DFT results

| compound | case | functional | remark | energy relative to the polar Pca21 phase [meV per formula unit] |
|---|---|---|---|---|
| P21/c-phase Hf$_{0.5}$Zr$_{0.5}$O$_2$ doped with scandium (6.25% of cations), with oxygen vacancies on 1.56% of oxygen sites for charge compensation and on another 1.56% without compensation | relaxed lattice parameters and positions (zero stress), one Hf$_{15}$Zr$_{15}$Sc$_2$O$_{62}$ SQS, no configurational averaging | GGA-PBEsol | not checked against measurements | -48.8 |
| non-polar orthorhombic (Pbcn) HfO2 with Ce on 9.38% of the cation sites | stress-free, one quasi-random Hf29Ce3O64 cell | r²SCAN+rVV10 | not checked against measurements | 60.8 |
| Al-substituted Pbca ZrO$_2$ (6.25% of cation sites) carrying both compensating (1.56%) and uncompensated (3.12%) vacancies on the O sublattice | relaxed lattice parameters and positions (zero stress), one Zr$_{30}$Al$_2$O$_{61}$ SQS, no configurational averaging | GGA-PBEsol | not checked against measurements | 16.5 |
| antipolar orthorhombic (Pbca) HfO2 with Bi on 12.5% of the cation sites and compensating vacancies on 3.12% of the O sites | stress-free, one quasi-random Hf28Bi4O62 cell | r²SCAN+rVV10 | not checked against measurements | -0.6 |
| non-polar orthorhombic (Pbcn) HfO2 with Zr on 75% of the cation sites, with the dopants filling adjacent cation planes in turn, normal to the polar phase's a axis | Zr$_{24}$Hf$_8$O$_{64}$ periodic cell, no epitaxial constraint, relaxed lattice | r²SCAN+rVV10 | not checked against measurements | 99.8 |
| antipolar orthorhombic Pbca HfO$_2$ with an erbium cation fraction of 18.8% and a compensating oxygen-vacancy concentration of 4.69% of O sites | relaxed lattice parameters and positions (zero stress), one Hf$_{26}$Er$_6$O$_{61}$ SQS, no configurational averaging | HSE06 on r²SCAN+rVV10 geometries | not checked against measurements; the polar phase is strongly distorted; a more distorted form of the stress-free antipolar phase is lower | 2.8 |
| La-doped t-HfO$_2$ (P42/nmc, 6.25% cation substitution, 1.56% of O sites vacant for charge compensation, dopants filling successive cation planes normal to the polar-phase c axis) | Hf$_{30}$La$_2$O$_{63}$ periodic cell, no epitaxial constraint, relaxed lattice | r²SCAN | the same calculation in r2SCAN+rVV10 missed its lab check; the tetragonal cell is distorted, and is tetragonal only on average | 8.6 |
| antipolar orthorhombic (Pbca) Hf0.5Zr0.5O2 with Y on 6.25% of the cation sites and Ta on 6.25% of the cation sites | stress-free, one quasi-random Hf14Zr14Y2Ta2O64 cell | LDA | not checked against measurements | -16.0 |
| P21/c ZrO$_2$ with 18.8% of the cations replaced by Sb, charge-balanced by O vacancies at 4.69% site concentration | relaxed lattice parameters and positions (zero stress), one Zr$_{26}$Sb$_6$O$_{61}$ SQS, no configurational averaging | GGA-PBEsol | not checked against measurements | -5.5 |
| antipolar orthorhombic (Pbca) Hf0.5Zr0.5O2 with Be on 3.12% of the cation sites and compensating vacancies on 1.56% of the O sites | stress-free, one quasi-random Zr16Hf15BeO63 cell | HSE06 on r²SCAN+rVV10 geometries | not checked against measurements | 0.6 |
| lead-doped o-Hf$_{0.5}$Zr$_{0.5}$O$_2$ (Pbcn), dopant content 3.12% of cation sites, compensating oxygen-vacancy content 1.56% of oxygen sites | relaxed lattice parameters and positions (zero stress), one Zr$_{16}$Hf$_{15}$PbO$_{63}$ SQS, no configurational averaging | GGA-PBEsol | not checked against measurements | 90.5 |
| monoclinic (P21/c) ZrO2 with Ta on 3.12% of the cation sites and N on 1.56% of the anion sites | stress-free, one quasi-random Zr31TaO63N cell | r²SCAN+rVV10 | not checked against measurements | -37.0 |
| lanthanum–yttrium co-doped tetragonal Hf$_{0.5}$Zr$_{0.5}$O$_2$ (P42/nmc), on 6.25% and 6.25% of cation sites respectively, with 3.12% of O sites vacant as compensation | relaxed lattice parameters and positions (zero stress), one Hf$_{14}$Zr$_{14}$La$_2$Y$_2$O$_{62}$ SQS, no configurational averaging | r²SCAN | the same calculation in r2SCAN+rVV10 missed its lab check | -5.0 |
| tetragonal (P42/nmc) Hf0.5Zr0.5O2 with Y on 18.8% of the cation sites and compensating vacancies on 4.69% of the O sites | stress-free, one quasi-random Hf13Zr13Y6O61 cell | r²SCAN+rVV10 | this method missed its lab check; the polar phase is strongly distorted; a more distorted form of the stress-free polar phase is lower; the tetragonal cell is distorted, and is tetragonal only on average; nearer to cubic than to tetragonal | -76.6 |
| monoclinic (P21/c) HfO2 with Ca on 6.25% of the cation sites and Mo on 6.25% of the cation sites | stress-free, one quasi-random Hf28Ca2Mo2O64 cell | GGA-PBEsol | not checked against measurements | -47.0 |
| P21/c Hf$_{0.5}$Zr$_{0.5}$O$_2$ with 6.25% of the cations replaced by Al, charge-balanced by O vacancies at 1.56% site concentration | relaxed lattice parameters and positions (zero stress), one Hf$_{15}$Zr$_{15}$Al$_2$O$_{63}$ SQS, no configurational averaging | r²SCAN+rVV10 | not checked against measurements | -33.3 |
| P21/c-phase HfO$_2$ doped with tin (6.25% of cations) and containing uncompensated oxygen vacancies (3.12% of oxygen sites) | relaxed lattice parameters and positions (zero stress), one Hf$_{30}$Sn$_2$O$_{62}$ SQS, no configurational averaging | GGA-PBEsol | not checked against measurements | -40.0 |
| antipolar orthorhombic Pbca HfO$_2$ with a bismuth cation fraction of 6.25% and a compensating oxygen-vacancy concentration of 1.56% of O sites | relaxed lattice parameters and positions (zero stress), one Hf$_{30}$Bi$_2$O$_{63}$ SQS, no configurational averaging | HSE06 on r²SCAN+rVV10 geometries | not checked against measurements | -5.7 |
| monoclinic (P21/c) ZrO2 with Fe on 6.25% of the cation sites and compensating vacancies on 1.56% of the O sites | stress-free, one quasi-random Zr30Fe2O63 cell | GGA-PBEsol | not checked against measurements | -54.1 |
| tetragonal P42/nmc ZrO$_2$ co-doped with Ga on 6.25% of cation sites and F on 3.12% of anion sites | relaxed lattice parameters and positions (zero stress), one Zr$_{30}$Ga$_2$O$_{62}$F$_2$ SQS, no configurational averaging | GGA-PBEsol | the same calculation in r2SCAN+rVV10 missed its lab check | 7.3 |
| Ti-doped antipolar orthorhombic Pbca ZrO$_2$ with 25% of the cation sites occupied by Ti | relaxed lattice parameters and positions (zero stress), one Zr$_{24}$Ti$_8$O$_{64}$ SQS, no configurational averaging | LDA | not checked against measurements | -7.3 |
| monoclinic (P21/c) ZrO2 with Gd on 12.5% of the cation sites and compensating vacancies on 3.12% of the O sites | stress-free, one quasi-random Zr28Gd4O62 cell | LDA | not checked against measurements; a more distorted form of the stress-free polar phase is lower | -27.0 |
| Hf$_{0.5}$Zr$_{0.5}$O$_2$ in the monoclinic P21/c phase with cation-site fractions of 3.12% Al and 3.12% Ga and a compensating O-site vacancy fraction of 1.56% | relaxed lattice parameters and positions (zero stress), one Hf$_{15}$Zr$_{15}$AlGaO$_{63}$ SQS, no configurational averaging | HSE06 on r²SCAN+rVV10 geometries | not checked against measurements | -65.4 |
| N-doped m-HfO$_2$ (P21/c), 3.12% of anion sites substituted, with 1.56% compensating O vacancies | Hf$_{32}$O$_{61}$N$_2$ periodic cell, no epitaxial constraint, relaxed lattice | LDA | not checked against measurements | -56.6 |